The (130) surface plane of orthorhombic Pt₃Si₂ (Cmcm) was studied in DFT-r2SCAN, where its work function Φ equals 5.1 eV.

Within DFT-r2SCAN, the (001) surface plane of orthorhombic AlPtCo (Cmcm) is found to have a work function Φ of 4.3 eV.

The (103) surface plane of tetragonal Co₂ThB₂ (I4/mmm) (without spin polarization) was studied in DFT-r2SCAN, where its work function Φ equals 3.6 eV.

The (310) surface plane of tetragonal MgTm₂Ge₂ (P4/mbm) was studied in DFT-r2SCAN, where its work function Φ equals 3.7 eV.

The (013) surface plane of orthorhombic Bi₄In₄K₃ (Immm) was studied in r²SCAN+rVV10, where its work function Φ equals 3.1 eV.

Within DFT-r2SCAN, the (321) surface plane of cubic AlCo₆Sc₁₂ (Im3̄) is found to have a work function Φ of 3.5 eV.

Within DFT-r2SCAN, the (010) surface plane of orthorhombic Sc₅AsSe₄ (Immm) is found to have a work function Φ of 3.1 eV.

Within DFT-r2SCAN, the (110) surface plane of monoclinic Hg₂La₅ (C2/c) is found to have a work function Φ of 2.9 eV.

Within DFT-r2SCAN, the (011̄1) surface plane of trigonal CuRh₂ (P3̄m1) is found to have a work function Φ of 5.0 eV.

The (011̄3) surface plane of trigonal discandium carbide (Sc₂C) (P3̄m1) was studied in DFT-r2SCAN, where its work function Φ equals 3.1 eV.

The (110) surface plane of tetragonal ordered Hf₀.₅Ti₀.₅Ir₃ (P4/mmm) was studied in DFT-r2SCAN, where its work function Φ equals 4.5 eV.

The (121) surface plane of orthorhombic Bi₂Cs₅ (Ibam) was studied in DFT-r2SCAN, where its work function Φ equals 1.8 eV.

Within DFT-r2SCAN, the (111) surface plane of Cu3Au-type Ir₃Pa is found to have a work function Φ of 4.3 eV.

The (112̄) surface plane of monoclinic FeSiB (C2/m) was studied in DFT-r2SCAN, where its work function Φ equals 4.8 eV.

The (101̄0) surface plane of trigonal AuPt₂ (P3̄m1) was studied in DFT-r2SCAN, where its work function Φ equals 5.5 eV.

The (102) surface plane of orthorhombic Ti₃CO₂ (Fddd) was studied in DFT-r2SCAN, where its work function Φ equals 3.0 eV.

Within DFT-r2SCAN, the (105) surface plane of orthorhombic Y₃AsSe₂ (Immm) is found to have a work function Φ of 2.5 eV.

The (113) surface plane of tetragonal In₄Ni₂Mn (P4/mmm) was studied in DFT-r2SCAN, where its work function Φ equals 4.3 eV.

The (101̄2) surface plane of trigonal Zn₂PrP₂ (P3̄m1) was studied in DFT-r2SCAN, where its work function Φ equals 3.9 eV.

The (112̄2) surface plane of hexagonal Al₃MnTa₂ (P6₃/mmc) was studied in DFT-r2SCAN, where its work function Φ equals 4.3 eV.

Within DFT-r2SCAN, the (101̄0) surface plane of hexagonal GaFe₃Si₂ (P6/mmm) is found to have a work function Φ of 4.4 eV.

The (105) surface of Mn2Pd3 (I4/mmm) was studied in DFT-r2SCAN, where its work function Φ equals 4.6 eV.

The (113) surface of Ta2Au (Fmmm) was studied in DFT-r2SCAN, where its work function Φ equals 4.7 eV.

Within DFT-r2SCAN, the (110) surface of Pd4Au5 (I4/mmm) is found to have a work function Φ of 5.2 eV.

The (001) surface plane of tetragonal RhMn₈ (I4/mmm) was studied in DFT-r2SCAN, where its work function Φ equals 4.2 eV.

The (010) surface of Sc6Fe2Tl (Immm) was studied in DFT-r2SCAN, where its work function Φ equals 3.0 eV.

Within DFT-r2SCAN, the (101) surface of ScTi4N5 (C2/m) is found to have a work function Φ of 2.6 eV.

The (110) surface plane of orthorhombic Sn₃Ba₇O₂ (Cmmm) was studied in DFT-r2SCAN, where its work function Φ equals 2.0 eV.

Within DFT-r2SCAN, the (110) surface plane of tetragonal SnMg (P4/mmm) is found to have a work function Φ of 3.9 eV.

The (0001) surface of In2Te (P-3m1) was studied in r²SCAN+rVV10, where its work function Φ equals 3.8 eV.

Within DFT-PBEsol, the (110) surface plane of tetragonal CuLa₄ (I4/m) is found to have a work function Φ of 3.1 eV.

The (101) surface plane of omega-Al₇Cu₂Ru was studied in DFT-r2SCAN, where its work function Φ equals 4.1 eV.